Computed values

Ca3V4O13 [C2/c] by HSE06 hybrid DFT → calculated Eg (direct) 4.66 eV
triclinic Hg8Zn3TiTe12 [P1] by r2SCAN+rVV10 → average volume per atom 33 Å3/atom